Computed values

Within HSE06+rVV10 on r²SCAN+rVV10 geometries, one zinc atom on an unsupported hexagonal BN monolayer with a 21.8° tilt boundary of five- and seven-membered rings, with N-N bonds (remark: the same calculation in r2SCAN+rVV10 missed its lab check) is found to have an E_ads at the most favorable site, referenced to the isolated atom, positive for binding of 0.18 eV, a transition-state energy relative to the isolated atom, for passage through the sheet of 3.13 eV, an energy at the most stable site relative to an adatom on the pristine sheet of -0.04 eV and an energy difference between the penetration transition state and an adatom on the pristine sheet, positive if the transition state is higher of 3.27 eV.

Within RPBE on r²SCAN+rVV10 geometries, one Bi atom on free-standing monolayer 1T-TiS2 with two S vacancies, one in each face and as close as they can be (remark: the same calculation in r2SCAN+rVV10 missed its lab check; the empty opening is metastable) is found to have an E_ads at the most favorable site, referenced to the isolated atom, positive for binding of 1.38 eV, a transition-state energy relative to the isolated atom, for passage through the sheet of 0.18 eV, an energy at the most stable site relative to an adatom on the pristine sheet of -0.37 eV and an energy difference between the penetration transition state and an adatom on the pristine sheet, positive if the transition state is higher of 1.18 eV.